Simulation summary

Compound & Space group & Case & Theory & Remark & E$_{vac}$ − E$_{CBM}$ [eV] \\
\hline
MoSeTe & #160 & freestanding sheet, 3 layers thick & PBE+D3(BJ) & doubtful & 5.34 \\
WMoTe4 & C2/m & sheet, 1 layer & HSE06@PBE & - & 3.21 \\
Al$_2$GaInN$_4$(010) surface & #8 & 8.1 Å thick film & LDA & - & 4.27 \\
AlBAs$_2$(11-20) surface & #160 & 9.2 Å thick film & PBE0@PBE & - & 4.00 \\
GeSi$_5$(100) surface & #44 & 3.9-Å-thick slab passivated with hydrogen & HSE06 & - & 2.64 \\
InScS$_3$(010) surface & #8 & 3.8 Å thick film & GGA-PBE & - & 4.23 \\
CdI2-type magnesium bromide & - & freestanding sheet, 3 layers thick & PBE+D3 & - & 2.44 \\
PbSnSe$_2$ & - & freestanding sheet & GGA-PBEsol & - & 3.36 \\